compound  case  theory  remark  result
SiMe3Cl adsorbed on bare Ge(111), with adatoms and rest atoms (2×2)  coverage 0.60 per nm², intact  rev-vdW-DF2//r²SCAN+rVV10  the same calculation in r2SCAN+rVV10 missed its lab check  adsorption energy (negative if bound) -0.42 eV
reaction Sc(MeCp)3* → Sc(MeCp)2* + (MeCp)* on Al/Sc-terminated Al3Sc(111) precovered with 3.4 C2H5 per nm²  2.03 nm² cell  r²SCAN+rVV10//rev-vdW-DF2  the same calculation in rev-vdW-DF2 missed its lab check on clean surfaces' barriers; the barrier may be too high, as the path starts above the reactants' lowest state; only an estimate, as no saddle converged; the clean surface's value is doubtful  ΔE_TS relative to the clean surface (gas-phase reference for both) 1.44 eV
amorphous In-Ga-Zn oxide (In:Ga:Zn = 1:2:1)  O atom (bonded to 2 Ga and 1 Zn; 2.82 Å from the defect) at an O vacancy holding two H (charge +2; as one H on metal and a hydroxyl; the missing O was bonded to 2 Ga and 1 Zn; nearest metals Ga at 1.6 Å, Zn at 2.7 Å, Ga at 2.8 Å, Ga at 2.8 Å and Ga at 3.1 Å)  r2SCAN  not checked against measurements; a learned potential made the glass; without the cell's charged background, about 0.2 eV higher per unit of positive charge; with the core hole its sign may differ  initial-state O 1s core-level binding energy shift relative to the O average in the defect-free film 0.42 eV; initial-state ΔBE(O 1s) vs. the same atom without the defect 0.34 eV
α-cristobalite SiO2(101) slab terminated by 4.9 single Si–OH groups per nm² of surface  etch step (*O)TiF3 + H2O(g) → *OH + TiF3(OH)(g) (H2O breaking the last Ti-O back bond; once the site has reacted with 2 HF; Ti in place of the reacting Si atom; the site also has a dative bond to *OH), 1.63 nm² cell  RPBE//r²SCAN+rVV10  r2SCAN+rVV10 missed its lab check on barriers; a higher saddle may lie on the way; the saddle covers only a later part of the step  E(TS) − E(adsorbed reactants) 1.19 eV; transition state energy E_TS referenced to the free reactants 0.93 eV; overall activation barrier including desorption (largest uphill energy difference from any state to a later one) 1.19 eV